Computed values

* monoclinic hafnium oxide, interstitial molybdenum, charge -3, spin 1/2, about C1 symmetry, nucleus: Mo with 4 O at 2.10 to 2.23 Å and 6 Hf at 2.55 to 2.75 Å, part of the defect and with the most spin: HSE (remark: transition-metal guests' couplings missed their lab check; this charge is never the stable one; the orbital term is left out, and may be large) isotropic ⁹⁵Mo hyperfine coupling a -170 MHz, axial ⁹⁵Mo hyperfine coupling b (A∥ = a + 2b) -18.6 MHz